Calculated properties

* K7LiSc8Cl16F16 (C2, #5): DFT (r2SCAN) formation enthalpy -3.19 eV/atom